First-principles data

| Formula | Symmetry | Functional | Result |
|---|---|---|---|
| Ti-Mn-Ir compound TiMnIr$_{2}$ | Fm-3m | r²SCAN | net magnetic moment μ 1.2 μB/atom |
| Pt2Ge5 | C2/c | LDA | theoretical density 10.41 g/cm3; formation energy with respect to competing phases 52 meV/atom; DOS at E$_{F}$ 0.24 per eV per atom |